Computed values

r2SCAN gives a (1 1 0) slab of half-Heusler MnNiSb a vacuum work function of 4.54 eV.
r2SCAN gives a (1 1 6) slab of tetragonal GdNi2B2 (space group I4/mmm) a vacuum work function of 3.38 eV.
PBEsol predicts that a (0 0 1) slab of orthorhombic TiGe (space group Pnma) has a vacuum work function of 4.15 eV.
r2SCAN gives a (01-11) slab of δ-Ni2Al3 (non-spin-polarized) a vacuum work function of 4.42 eV.
r2SCAN gives a (10-12) slab of hexagonal BaGdZn2Ge2 (space group P6_3/mmc) a vacuum work function of 2.83 eV.
r2SCAN gives a (10-12) slab of hexagonal Mn3Fe2Si3 (space group P6_3/mcm) a vacuum work function of 4.45 eV.
r2SCAN predicts that a (1 0 0) slab of monoclinic K4BaNb5O15 (space group C2/m) has a vacuum work function of 3.74 eV.
r2SCAN gives a (1 1 -1) slab of monoclinic Sc5Se2 (space group C2/c) a vacuum work function of 3.13 eV.
r2SCAN gives a (1 0 0) slab of cubic CaCu3Ni4O12 (space group Im-3) a vacuum work function of 5.83 eV.
r2SCAN predicts that a (12-32) slab of rhombohedral ZrNb7 (space group R-3m) has a vacuum work function of 3.71 eV.
r2SCAN gives a (11-20) slab of hexagonal CoZn3 (space group P6_3/mmc) a vacuum work function of 4.38 eV.
r2SCAN gives a (0 4 1) slab of orthorhombic Mn2Pd5Sn (space group Pbam) a vacuum work function of 4.62 eV.
r2SCAN gives a (0 0 1) slab of orthorhombic Sc3CoC4 (space group Immm) a vacuum work function of 1.99 eV.
r2SCAN gives a (2 2 1) slab of cubic MgWRu2 (space group Fm-3m) a vacuum work function of 4.10 eV.
r2SCAN predicts that a (1 1 2) slab of tetragonal HfVGe (space group I4/mmm) has a vacuum work function of 4.33 eV.
r2SCAN gives the (0001) surface of FeTa4S8 (space group P63/mmc) a vacuum work function of 4.55 eV.
r2SCAN predicts that the (101) surface of Mg5Rh6Sb (space group Immm) has a vacuum work function of 4.00 eV.
r2SCAN gives a (01-15) slab of rhombohedral Ca2Al3Si (space group R-3m) a vacuum work function of 3.33 eV.
r2SCAN predicts that a (1 3 0) slab of tetragonal Zr3S (space group P4_2/n) has a vacuum work function of 3.21 eV.
r2SCAN predicts that the (231) surface of Ni4Ir (space group I4/m) has a vacuum work function of 4.76 eV.
r2SCAN predicts that the (103) surface of ThCr2Si2-type LaCo2Si2 (space group I4/mmm) has a vacuum work function of 3.64 eV.
r2SCAN gives a (10-11) slab of hexagonal Mo4N3 (space group P6_3/mmc) a vacuum work function of 4.75 eV.
r2SCAN gives a (2 0 1) slab of tetragonal YTh2Si2 (space group P4/mbm) a vacuum work function of 3.36 eV.
r2SCAN gives the (110) surface of Y3Pt (space group Pnma) a vacuum work function of 3.34 eV.